Simulation summary

Calculations on TiGe2O6 (C2) with SevenNet-l3i5+D3(BJ) (machine-learned potential) (remark: doubtful: the cell and its end members may not have kept one structure) yield a mixing energy relative to TiO2 and GeO2 in the P3221 structure of -4.712 meV atom⁻¹.